ωB97X-D3(BJ) gives the transition state of the gas-phase protolysis Pt(acac)2 + (CH3)2NNH2 → Pt(CH3N(CH3)NH)(acac) + Hacac (singlet path; Hacac: acetylacetone (enol), acac: acetylacetonate) a H···O separation in the nascent bond of 0.99 angstrom and a Mayer bond index for the forming H-O bond of 0.82.

ωB97X-D3(BJ) predicts that an intermediate of the gas-phase silylation Rh(acac)(cod) + SiH2Cl2 → Rh(SiHCl2)(cod) + Hacac (singlet, whose only reacting bonds are the old Rh-O and the new Rh-Si; Hacac: acetylacetone (enol), acac: acetylacetonate, cod: 1,5-cyclooctadiene) has a H-O bond distance (bond that forms during the reaction) of 2.43 angstrom and a hydrogen-oxygen bond order from Mayer analysis for the bond that the reaction forms of 0.00.